Calculated properties

SrCaSn2Te4 (space group P2/m, monoclinic) was studied in HSE06, where its computed max. energy gap near E_F equals 1.598 eV and its computed occupied-unoccupied gap equals 1.598 eV.
Within r²SCAN, Al_B in TaMo2B2 (space group P4/mbm, tetragonal) (1 out of 12) is found to have a lattice parameter a of 6.167 angstrom, a c of 3.191 angstrom, a mean shortest interatomic distance from the doping site of 2.131 angstrom and a per-atom volume change ΔV/V_0 of 2.746 %.
Bi3SbS6 (space group Cmc2_1, orthorhombic) was studied in N12 (remark: doubtful: it includes the strain energy of another functional's geometry), where its formation enthalpy equals -0.23 eV/atom.
Within r²SCAN, Sc2Co3Pt (space group R-3m, rhombohedral) is found to have an electronic density of states near the Fermi level (within about 0.4 eV) of 0.579 states/eV per atom, a spin polarisation of the electronic states near the Fermi level of -33.13 % and a maximum local spin moment of 1.644 μB.
A (0001) film of Co (about 10 Å thick, with Fe for the outermost Co) was studied in HSE06, where its computed band gap E_g equals 0.00 eV.
Within HSEsol, Ti4Ga5Sn (110) (space group P4/m, tetragonal) (4.5 Å slab) is found to have a work function of 3.72 eV.
Within HSE06, CaMg5As4 (space group P-3m1, trigonal) is found to have a computed direct gap E_g,dir of 1.957 eV.
A thin film exposing the (10-10) face of Zr3Mn3Ge2Si (thickness t ≈ 11 Å (ordered-cell indices)) was studied in PBEsol, where its lattice parameter a equals 3.774 angstrom, its length of lattice vector b equals 6.558 angstrom, its mean nearest-neighbour distance equals 2.543 angstrom and its vertical distance between the top and bottom atoms equals 10.02 angstrom.